* pristine (0001) facet of β-phase Si3N4, Si atom (bonded to 3 H and N; one of 3 alike) of intact adsorbed trisilylamine, adsorbed at a surface density of 0.67 × 10¹⁴ per cm²: r2SCAN ΔSCF on r2SCAN+rVV10 geometries (remark: not checked against measurements; the surface is metastable, as it has a lower form; at best metastable, as a reacted form is lower) ΔE_B(Si 2p3/2) relative to gaseous SiH3(NSi2H6) (reference Si bound to 3 H and N) 0.55 eV, initial-state contribution to the Si 2p3/2 core-level shift relative to Si bonded to 3 H and N in gaseous SiH3(NSi2H6) 2.27 eV, final-state part of the Si 2p3/2 binding-energy shift vs. Si bonded to 3 H and N in gas-phase SiH3(NSi2H6) -1.72 eV